DFT results

1. rhombohedral BaNi2Rh in R-3m, no. 166: DFT (r2SCAN) worst-axis ρ_0λ 557 ×10⁻¹⁶ Ω m²
2. orthorhombic ZrMnFe in Imma, no. 74: DFT (r2SCAN) worst-axis ρ_0λ 16.6 ×10⁻¹⁶ Ω m², degree of transport spin polarisation 42 %
3. tetragonal Pd5PtCu4 in P4/mmm, no. 123: DFT (r2SCAN) worst-axis ρ_0λ 15.5 ×10⁻¹⁶ Ω m²
4. CaMg12 in I4/mmm: DFT (r2SCAN) worst-axis ρ_0λ 18.6 ×10⁻¹⁶ Ω m²
5. tetragonal Pd15AgSn4 in P4/mmm, no. 123: DFT (r2SCAN) worst-axis ρ_0λ 34.3 ×10⁻¹⁶ Ω m²
6. trigonal Cr2Zn9Ga3 in P-3m1, no. 164: DFT (r2SCAN) worst-axis ρ_0λ 27.7 ×10⁻¹⁶ Ω m²
7. rhombohedral Ba3Pt8Au in R3m, no. 160: DFT (r2SCAN) worst-axis ρ_0λ 16.1 ×10⁻¹⁶ Ω m²
8. monoclinic La4CoCu2 in C2/m, no. 12: DFT (r2SCAN) worst-axis ρ_0λ 22.2 ×10⁻¹⁶ Ω m², degree of transport spin polarisation 1 %
9. monoclinic Y4Ge5Si2 in P2/m, no. 10: DFT (r2SCAN) worst-axis ρ_0λ 37.7 ×10⁻¹⁶ Ω m²
10. tetragonal Sr5Ge3F in I4/mcm, no. 140: DFT (r2SCAN) worst-axis ρ_0λ 108 ×10⁻¹⁶ Ω m², degree of transport spin polarisation -79 %
11. tetragonal La2Pt4Ga3As in P-4m2, no. 115: DFT (r2SCAN) worst-axis ρ_0λ 78.9 ×10⁻¹⁶ Ω m²
12. SrAg9Zn3 in C2/m: DFT (r2SCAN) worst-axis ρ_0λ 13.8 ×10⁻¹⁶ Ω m²
13. tetragonal Sc2MgInN in P4/mmm, no. 123: DFT (r2SCAN) worst-axis ρ_0λ 138 ×10⁻¹⁶ Ω m²
14. rhombohedral Cu4SiP10 in R3m, no. 160: DFT (r2SCAN) worst-axis ρ_0λ 177 ×10⁻¹⁶ Ω m²
15. tetragonal YPd2Ge2 in P4/nmm, no. 129: DFT (r2SCAN) worst-axis ρ_0λ 19.3 ×10⁻¹⁶ Ω m²
16. monoclinic Pt3CuZn in C2/c, no. 15: DFT (r2SCAN) worst-axis ρ_0λ 20.6 ×10⁻¹⁶ Ω m²